DFT results

VP2O6 [C2/c] | r2SCAN+U | ∂Eg/∂p: 0.1 meV/GPa | theoretical band-gap deformation potential dE_g/d ln V: -0.01 eV | theoretical volume deformation potential of the minimum direct band gap: -0.01 eV | fractional change in magnetic moment per fractional change in volume: 0.16 | bulk modulus −V(∂P/∂V): 87.4 GPa
Y3MnS6 [Cmc21] | r2SCAN | ∂Eg/∂p: -9.0 meV/GPa | theoretical band-gap deformation potential dE_g/d ln V: 0.61 eV | theoretical volume deformation potential of the minimum direct band gap: 0.71 eV | fractional change in magnetic moment per fractional change in volume: 0.22 | bulk modulus −V(∂P/∂V): 67.4 GPa
beta-LiAlH4 | r2SCAN+rVV10 | ∂Eg/∂p: -74.8 meV/GPa | theoretical band-gap deformation potential dE_g/d ln V: 1.93 eV | theoretical volume deformation potential of the minimum direct band gap: 2.06 eV | bulk modulus −V(∂P/∂V): 25.7 GPa
BaAl2TiO6 [C2/c] | r2SCAN | ∂Eg/∂p: 32.7 meV/GPa | theoretical band-gap deformation potential dE_g/d ln V: -3.76 eV | theoretical volume deformation potential of the minimum direct band gap: -3.99 eV | bulk modulus −V(∂P/∂V): 115 GPa